{"compound": "NiAlAtO6", "space_group": "P42nm", "method": "r2SCAN+U", "field gradient Vzz (Ni) [×10²¹ V/m²]": -1.84, "field gradient's asymmetry (Ni)": 0.23, "quadrupole coupling size (Ni) [MHz]": 7.21, "highest NQR line (Ni) [MHz]": 3.64, "field gradient Vzz (Al) [×10²¹ V/m²]": -0.73, "field gradient's asymmetry (Al)": 0.08}